DFT results

With MS0, we obtain for a neutral Cu interstitial in Ga6NP5 in C222 (24-atom cell, from the pure elements) (remark: doubtful: it includes the strain energy of another functional's geometry) a defect formation energy of 2.25 eV.
With DFT (r2SCAN), we obtain for Ag4Cu3Al in R3m an a-axis length of 2.805 Å, a unit cell dimension c of 52.76 Å, a crystallographic density Dx of 8.996 g/cm^3, a nearest-neighbor distance averaged over all atoms of 2.650 Å and a smallest interatomic separation of 2.512 Å.